First-principles data

[r2SCAN meta-GGA] N on O's site in amorphous InGaZnO4 of low density (4.75 g/cm³), at an O site originally bonded to Ga at 1.82 Å, In at 2.15 Å, In at 2.16 Å (remark: a learned potential made the glass; not checked against measurements, and a related check on crystals missed; one site in one model): reaction energy of filling the O vacancy (negative if favourable) (from ½N2, charge 0 when empty and -1 when filled, Fermi level at the conduction band minimum) = 0.21 eV, reaction energy of filling the O vacancy (negative if favourable) (from ½N2, charge +2 when empty and -1 when filled, Fermi level at the conduction band minimum) = 0.00 eV
[DD-PBE0] amorphous indium gallium oxide (1:5 In:Ga) with one O replaced by N, site: O, original bonds: O–Ga 1.83 Å, O–Ga 1.85 Å, O–In 2.13 Å (remark: a learned potential made the glass; not checked against measurements, and a related check on crystals missed; one site in one model): reaction energy of filling the O vacancy (negative if favourable) (from ½N2, charge 0 when empty and -1 when filled, Fermi level at the conduction band minimum) = -1.13 eV, reaction energy of filling the O vacancy (negative if favourable) (from ½N2, charge +2 when empty and -1 when filled, Fermi level at the conduction band minimum) = -4.25 eV
[HSE06 hybrid DFT] amorphous indium gallium oxide (1:1 In:Ga) with one O replaced by N, O site originally coordinated by Ga (1.83 Å) and two In (2.11 and 2.16 Å) (remark: a learned potential made the glass; not checked against measurements, and a related check on crystals missed; one site in one model): reaction energy of filling the O vacancy (negative if favourable) (from ½N2, charge 0 when empty and -1 when filled, Fermi level at the conduction band minimum) = -0.07 eV, reaction energy of filling the O vacancy (negative if favourable) (from ½N2, charge +2 when empty and -1 when filled, Fermi level at the conduction band minimum) = -0.86 eV
[DD-PBE0] F on O's site in amorphous Ga-Zn oxide (Ga:Zn = 2:1), at an O site originally bonded to Ga at 1.80 Å, Ga at 1.84 Å, Zn at 2.13 Å (remark: a learned potential made the glass; not checked against measurements; one site in one model): reaction energy of filling the O vacancy (negative if favourable) (from ½F2, charge 0 when empty and +1 when filled, Fermi level at the conduction band minimum) = -2.93 eV, reaction energy of filling the O vacancy (negative if favourable) (from ½F2, charge +2 when empty and +1 when filled, Fermi level at the conduction band minimum) = -4.97 eV
[HSE06 (relaxed in HSE06)] one F atom replacing one O atom in amorphous In-Ga-Zn oxide (In:Ga:Zn atomic ratio 1:1:2), site: O, original bonds: O–Zn 1.92 Å, O–Zn 1.95 Å, O–In 2.11 Å (remark: a learned potential made the glass; not checked against measurements; one site in one model): reaction energy of filling the O vacancy (negative if favourable) (from ½F2, charge 0 when empty and +1 when filled, Fermi level at the conduction band minimum) = -4.06 eV, reaction energy of filling the O vacancy (negative if favourable) (from ½F2, charge +2 when empty and +1 when filled, Fermi level at the conduction band minimum) = -4.40 eV
[HISS] F on O's site in amorphous In-Ga-Zn oxide (In:Ga:Zn = 1:4:1), at an O site originally bonded to Zn at 1.96 Å, Zn at 1.98 Å, Ga at 2.02 Å, In at 2.17 Å (remark: a learned potential made the glass; not checked against measurements; one site in one model): reaction energy of filling the O vacancy (negative if favourable) (from ½F2, charge 0 when empty and +1 when filled, Fermi level at the conduction band minimum) = -4.49 eV, reaction energy of filling the O vacancy (negative if favourable) (from ½F2, charge +2 when empty and +1 when filled, Fermi level at the conduction band minimum) = -5.61 eV